Formula; Symmetry; Method; Formation energy [eV per atom]
Zn2IrTi; No. 216; RPA@r²SCAN; -0.4
Cu3Rh; No. 65; LDA; 0.1
Sc2N; P-3m1; RPA@r²SCAN; -1.3
Sn4MgSe5; No. 12; SevenNet-l3i5 (machine-learned potential); -0.6